Calculated properties

DFT-r2SCAN gives an O atom (bonded to 1 Ga and 3 Zn; to 1 Ga and 2 Zn without the defect; 2.59 Å from the defect) at an O vacancy holding two H (charge 0; as two H on metals; the missing O was bonded to 1 In, 1 Ga and 1 Zn; nearest metals Zn at 2.1 Å, Ga at 2.2 Å, In at 2.6 Å, Ga at 2.8 Å and Zn at 3.1 Å) in non-crystalline In–Ga–Zn oxide with [In]:[Ga]:[Zn] = 1:4:1 (remark: such values missed their lab check; a learned potential made the glass) a ¹⁷O C_Q of -2.47 MHz and an asymmetry parameter η of the electric field gradient tensor of 0.31.

HSE06 on r2SCAN geometries predicts that an O atom (bonded to 2 In and 2 Zn; 2.76 Å from the defect) at an O vacancy (charge +2; the missing O was bonded to 2 In and 2 Zn; nearest metals Zn at 2.2 Å, Zn at 2.7 Å, In at 2.8 Å, In at 3.0 Å and Zn at 3.1 Å) in amorphous In-Zn-O with In:Zn = 1:2 (remark: such values missed their lab check; a learned potential made the glass) has a ¹⁷O C_Q of -1.83 MHz.

LAK on r2SCAN geometries gives an In atom (bonded to 5 O; 3.91 Å from the defect) at an O vacancy holding one H (charge -1; as H on metal; the missing O was bonded to 3 In and 1 Ga; nearest metals Ga at 1.8 Å, In at 2.2 Å, In at 2.4 Å, In at 2.5 Å and Ga at 3.4 Å) in amorphous In-Ga-Zn oxide (In:Ga:Zn = 2:1:2) (remark: such values missed their lab check, which had only other elements; a learned potential made the glass; it may ionize in a larger cell; metals trap two of the electrons, and in HSE06 such forms are almost never as stable as charge +1; the sign means little, as η is near 1) a C_Q(¹¹⁵In) of -166 MHz.

r2SCAN+rVV10 predicts that the band of the Si-O stretch of O bonded to Al and Si (mixed with the Al-O stretch of O bonded to Al and Si; one mode per cell) at the reacting site after the step O-H* + SiMe3(NMe2) → O-SiMe3* + HNMe2 on AlN(10-10) with all Al on-top sites singly occupied by OH and all N on-top sites by H (cell area 0.9 nm²) (remark: the product may have lower forms) has a harmonic vibrational frequency of 1042 cm-1 and a harmonic wavenumber ν̃ of the deuterated analogue (D instead of H) of 1045 cm-1.

ωB97M-V/SMD//B3LYP-D4 predicts that the second intermediate in the aqueous cleavage of the Si-N bond of SiF3-N(CH3)2 (a cluster model of SiCN) by HF2⁻ (3 further explicit waters, etchant at 1 mol/L, associative path; at this point: adduct) has a Wiberg bond index of the Si–N bond to the leaving group of 0.47, a central Si atomic charge (IAO) of 2.06 e and an IAO partial charge of the leaving nitrogen atom of -0.50 e.

r2SCAN+rVV10 gives wurtzite Zn0.67Mg0.33O with Sr on 16.7% of the cation sites (stress-free, one quasi-random Zn24Mg16Sr8O48 cell) (remark: not checked against measurements) an a-axis lattice parameter of 3.362 Å and a lattice parameter c of 5.245 Å.

PBE0-D3(BJ)/SMD//B3LYP-D4 predicts that Ge-H bond cleavage in GeH2(SiH3)-H (SiGe cluster model) by aqueous NH2O⁻ (associative pathway, 3 additional explicit waters, etchant concentration 1 mol/L) (remark: this method missed its lab check) has a relative Gibbs energy of the pre-reactive complex (25 °C, separated reactants as zero) of 30.1 kJ/mol, a ΔG of the adduct intermediate with respect to the separate reactants at 25 °C of 80.7 kJ/mol, a ΔG_TS2 (Ge-H breaking + H transfer, T = 25 °C, relative to the free reactants) of 119.2 kJ/mol and a free energy of the product complex with respect to the isolated reactants at 25 °C of 32.4 kJ/mol.

DFT-r2SCAN predicts that an O vacancy holding two H (charge +2) in non-crystalline In2O3 (remark: not checked against measurements; a learned potential made the glass; without the cell's charged background, about 0.2 eV higher per unit of positive charge; with the core hole its sign may differ) has a defect-induced change in the average initial-state 1s binding energy of the same non-hydroxyl oxygen atoms within 4 Å of the defect (mean across 7 sites) of 0.16 eV, a minimum over 7 defect sites of the mean initial-state O 1s core-level binding-energy shift of non-hydroxyl O atoms within 4 Å of the defect, relative to the same atoms without the defect of 0.06 eV and an initial-state O 1s ⟨EB(with defect) − EB(without defect)⟩ over the same non-OH O atoms within 4 Å of the defect (maximum of 7 sites) of 0.21 eV.

r2SCAN+rVV10 predicts that HfO2:La (Pca2₁, 12.5% cation-site substitution, 3.12% of O sites vacant for charge balance) (epitaxially strained to the (001) plane of the polar phase at 0% biaxial strain, in its own lowest-energy orientation, single Hf28La4O62 SQS) has a V/N_cation of 34.50 Å3 and a σ∥ (mean in-plane stress, tensile positive) of -0.2 GPa.

r2SCAN on r2SCAN+rVV10 geometries predicts that a freestanding anatase-phase (I41/amd) TiO2 nanosheet with (100) faces and 8 cation layers (oxygen added in peroxide form, 3 O per side in a 72 Å² (2×1) cell) (remark: not checked against measurements) has a surface energy γ (mean of both faces, relative to the crystal and free O2 at 0 K) of 1.3 J/m2, an adsorption energy per O atom as peroxide, relative to the bare film and O2 (negative if favorable) of 0.766 eV and an absolute value of the vacuum-level discontinuity across the film of 0.00 eV.

r2SCAN with HSE06 band edges gives hafnium-site yttrium in tetragonal hafnium(IV) oxide (at the chemical-potential limit giving the lowest formation energy, Δμ(Y) = -8.58 eV, Δμ(Hf) = -9.07 eV (elemental references)) (remark: not checked against measurements) a defect formation energy at the valence band maximum (q = +1) of 0.33 eV.

DD-RSH-CAM gives selenium-site hydrogen in ordered ZnSe0.25S0.75 [P-43m] (chemically ordered alloy) (remark: this method missed its lab check) an ε(+/-) − Ev of 2.75 eV and an Ec − ε(+/-) of 0.96 eV.

DFT-r2SCAN predicts that a Zn atom (bonded to 4 O; 3.46 Å from the defect) at an O vacancy holding one H (charge +1; as H on metal; the missing O was bonded to 2 In and 1 Ga; nearest metals In at 1.9 Å, In at 2.1 Å, Ga at 2.7 Å, Ga at 3.1 Å and Ga at 3.4 Å) in amorphous In-Ga-Zn oxide (In:Ga:Zn = 3:2:1) (remark: such values missed their lab check; a learned potential made the glass) has a ⁶⁷Zn quadrupolar coupling constant C_Q of 22.8 MHz and an asymmetry parameter η of the electric field gradient tensor of 0.30.

r2SCAN+rVV10 predicts that initially bare NbN(100), after replacing 10.3 N per nm² by 3 F each (0.78 nm² cell) (remark: a rebuilt layer, which a real surface needn't reach; from a provisional projection; the slab may be too thin) has an initial mean ICOHP of the Nb–N back bonds that survive modification, for surface Nb that ends up lifted and bonded to 3 added F of -2.81 eV and an ICOHP_avg of retained Nb–N back bonds following the modification step (lifted surface Nb coordinated by 3 introduced F) of -4.51 eV.

DFT-HSE06 gives near-interface Sn_Zn in an a-Al2O3/a-InGaZn4O7 stack (within a-InGaZn4O7, 7.0 Å beyond interface 2, first shell of 4 O) (remark: one site in one model; shallow levels aren't counted) a charge state stable throughout the band gap of amorphous InGaZn4O7 of 2 e.

r2SCAN+rVV10 predicts that the reaction C-C + HBr → C-Br + H-C of one molecule with one C-C bond in a-C:H network whose H atomic fraction is 36% (represented by C96H54) (at one 1.58 Å bond picked for a low transition state, with the attacked C bonded to 1 H and 2 C, and the leaving C to 4 C at angles of 91°, 113° and 133° to the bond, at the transition state) (remark: the glass is a bond-switching model; the highest of 2 saddles) has a net charge on the attacked C by Bader partitioning of -0.11 e, a QTAIM charge of the leaving C atom of -0.01 e, a q_Bader(Br of the molecule) of -0.46 e and a partial charge (Bader) on the transferred H of 0.28 e.